- NiZr6Si5 [Amm2], pair arrangement: intermediate: LDA density of states N(E) averaged over approximately EF ± 0.4 eV 0.587 states/eV per atom